| crystal | symmetry | system | method | result |
|---|---|---|---|---|
| Mg₅Rh₃ | No. 139 | - | r²SCAN+rVV10 | shear modulus 52 GPa; Young's modulus 133 GPa |
| Bi₄Cu₄W₇O₂₉(SeO₃) | No. 1 | (1-10) surface plane | r2SCAN | surface energy 0.56 J/m² |
| La3MgAlS7 | P63 | - | HSEsol | computed band gap 3.15 eV |
| L12 Pt₃Zn | - | - | r²SCANh | net magnetic moment 0.00 μB per atom |